First-principles data

Q: What does rev-vdW-DF2 give for the band of the Si-O stretch of OH bonded to Si (mixed with the motion of the slab's own bonds; bend of OH bonded to Si; the higher in wavenumber of 2 such; 6 modes per cell) at the reacting site after the step O-SiMe3* + BCl3 → O-BCl2* + SiMe3Cl (earlier: SiMe3(NMe2) binds at O-H and loses NMe2 as HNMe2) on α-cristobalite SiO2(101) with 4.9 single silanols per nm² (1.6 nm² cell) (remark: such values missed their lab check in r2SCAN+rVV10; the product may have lower forms)?
A: The intensity-weighted ⟨ν̃_harm⟩ is 944 1/cm.